First-principles data

Formula & Space group & System & Theory & Remark & Specific surface energy [J/m2] \\
\hline
In₂NP & R3m & (11-20) face, 5.7-Å-thick slab & PET-OMAD-S (machine-learned potential) & - & 0.73 \\
WN & P63mc & (10-10) surface, 5.0 Å film & DFT (r2SCAN) & doubtful: the cells may differ in a second way, such as a distortion that only some of them made, so their differences needn't come from the stated change & 1.13 \\
Ca2N & R-3m & (11-20) surface, 8.9 Å film & DFT (PBEsol) & - & 0.90 \\
InAl₂BSb₄ & R3m & (11-20) face, 10.5-Å-thick slab & DFT (PBE) & doubtful: it includes the strain energy of another functional's geometry & 0.27 \\
ordered Hf₀.₅Zr₀.₅ & P-6m2 & (11-20) face, 8.0-Å-thick slab & DFT (PBE) & - & 1.75 \\
CaGa₂ & P6₃/mmc & (10-10) face, 3.9-Å-thick slab & PET-OMat-S (machine-learned potential) & - & 0.88 \\
barium selenate & Pnma & (100) face, 13.7-Å-thick slab & LAK & doubtful: it includes the strain energy of another functional's geometry & 0.64 \\
ordered Mo₀.₅W₀.₅N & P-6m2 & (11-20) face, 8.5-Å-thick slab & DFT (r2SCAN) & - & 1.94 \\
chalcopyrite CdGeAs2 & I-42d & (110) surface, 4.2 Å film & PET-OMat-S (machine-learned potential) & - & 0.39 \\
Tl₂WCl₆ & Fm-3m & (111) face, 17.4-Å-thick slab & DFT-LDA & doubtful: it includes the strain energy of another functional's geometry & 0.14 \\
Mn₂CoNi & P4/mmm & (110) face, 8.1-Å-thick slab & DFT-LDA & doubtful: it includes the strain energy of another functional's geometry & 2.50 \\
RuVO₄ & Cmmm & (100) face, 13.0-Å-thick slab & AM05 & doubtful: it includes the strain energy of another functional's geometry & 0.95 \\